DFT results

Crystal, System, Theory, Remark, Log10 of the rate constant of the reaction from the adsorbed state in s⁻¹ (250 °C)
amorphous Al2O3 with 7.2 OH per 100 Å² of surface, "reaction O-H* + Mo(MeCp)(CO)2(NO) → O-Mo(CO)2(NO)* + MeCpH (Mo(MeCp)(CO)2(NO) = dicarbonyl(methylcyclopentadienyl)(nitrosyl)molybdenum) at a full inhibitor layer of bis(dimethylamino)dimethylsilane (bound by SiMe2(NMe2)2 + H* → SiC4H12N* + C2H7N; 1.8 per nm²), in-plane cell area 1.11 nm², pressure of the gas 10 Pa", transition-state theory on ωB97M-V//r²SCAN+rVV10, not checked against measurements; an unconfirmed saddle; one patch of a glass that a learned potential made; the slab has a lower form; with estimated vibrations, -11.4
amorphous HfO2 with 6.7 OH per 100 Å² of surface, "reaction O-H* + HfCp2Me2 → O-Hf(C5H5)2Me* + CH4 (HfCp2Me2 = bis(cyclopentadienyl)dimethylhafnium) at a full inhibitor layer of aniline (bound by aniline + OH* → C6H6N* + H2O; 4.2 per nm²), in-plane cell area 1.19 nm², pressure of the gas 10 Pa", transition-state theory on optB88-vdW//r²SCAN+rVV10, "not checked against measurements; from a constrained structure, not a true saddle; one patch of a glass that a learned potential made; with estimated vibrations", -45.8